{"formula": "reaction cyclo[C(CH2CH3)CH2CH2CHCH]* → EtCpH* + H* on Ru(10-15)", "case": "EtCpH: 1-ethylcyclopentadiene", "xc": "r2SCAN+rVV10//rev-vdW-DF2", "remark": "the same calculation in rev-vdW-DF2 missed its lab check", "barrier height from the adsorbed reactant to the transition state [eV]": 0.20}
{"formula": "surface reaction cyclo[C(CH₂CH₃)CH₂CH₂CH₂CH₂](ads) → cyclo[C(CH₂CH₃)CH₂CH₂CH₂CH](ads) + H(ads) on Mo(110)", "xc": "RPBE//rev-vdW-DF2", "barrier height from the adsorbed reactant to the transition state [eV]": 0.25}